Calculated properties

At the r²SCAN+rVV10 level, a free-standing (100) film of 3 cation layers cut from brookite (Pbca) TiO2 (indexed on a 9.2 × 5.4 × 5.1 Å cell, bare) (remark: the same calculation in HSE06 missed its lab check; the k-mesh can miss a band edge) shows a depth of the bulk valence band maximum below the higher of the two surface vacuum levels of 8.20 eV and a bulk-referenced IP of the surface with the lower vacuum energy of 8.02 eV.
According to r²SCAN+rVV10, a free-standing (001) film of 8 cation layers cut from polar orthorhombic (Pca21) Hf0.5Zr0.5O2 (polar axis c, Hf and Zr in alternate planes, 1×2 cell, with 1 × (O²⁻ added on the positive face and O²⁻ taken off on the negative face) per 53 Å² cell) (remark: the same calculation in HSE06 missed its lab check; the k-mesh can miss a band edge) has an IP (bulk VBM, P⁺ surface) of 7.49 eV and an E$_{vac}$ − E$_{VBM}$(bulk) at the negative polar surface of 7.91 eV.
According to r²SCAN+rVV10, a vacuum-separated HfO$_{2}$ (100) slab containing 6 cation planes and constructed from the non-centrosymmetric orthorhombic structure (space group Pca2_1) (bare slab, polar direction along c) (remark: the same calculation in HSE06 missed its lab check; the k-mesh can miss a band edge) has an IE from the bulk valence band edge (two-face mean) of 8.04 eV.
At the r²SCAN+rVV10 level, an isolated AlN(11$\bar{2}$0) slab of 10 cation planes built from the P6_3mc wurtzite phase (with 1 adsorbed H$_{2}$O per face in a 27 Å² surface unit cell) (remark: the same calculation in HSE06 missed its lab check; sensitive to the arrangement of H; the k-mesh can miss a band edge) shows an IE from the bulk valence band edge (two-face mean) of 6.37 eV.
According to one-shot HSE06 on r²SCAN+rVV10 orbitals and geometries, a free-standing (010) film of 6 cation layers cut from monoclinic (P21/c) ZrO2 (with 2 × (O replaced by 2 F) on each face per 27 Å² cell) (remark: this method missed its lab check; the k-mesh can miss a band edge) has an IE from the bulk valence band edge (two-face mean) of 9.77 eV.
At the r²SCAN+rVV10 level, an unsupported 6-cation-layer slab model of the rutile (P42/mnm) SnO$_{2}$ (101) surface (NH-for-O exchange at a coverage of 1 per 27 Å² on each surface) (remark: not checked against measurements; sensitive to the arrangement of H; the k-mesh can miss a band edge) shows an ionisation energy (mean of both faces) of 6.19 eV, a χ (mean of both faces) of 5.05 eV and a computed E$_{g}$ (counting any surface states) of 1.1 eV.
According to one-shot HSE06 on r²SCAN+rVV10 orbitals and geometries, an unsupported 3-cation-layer slab model of the rutile (P42/mnm) GeO$_{2}$ (110) surface (adsorbate-free) (remark: not checked against measurements; the k-mesh can miss a band edge) has an ionisation energy (mean of both faces) of 8.89 eV, a χ (mean of both faces) of 5.72 eV and a computed E$_{g}$ (counting any surface states) of 3.2 eV.
According to r²SCAN+rVV10, an isolated GaN(0001) slab of 4 cation planes built from the P6_3mc wurtzite phase ((2×2) surface cell, OH⁻ on the positive face and H⁺ on the negative face, 3 of each added per 35 Å²) (remark: the same calculation in HSE06 missed its lab check; sensitive to the arrangement of H; the k-mesh can miss a band edge) has an IP (bulk VBM, P⁺ surface) of 5.02 eV and an E$_{vac}$ − E$_{VBM}$(bulk) at the negative polar surface of 4.33 eV.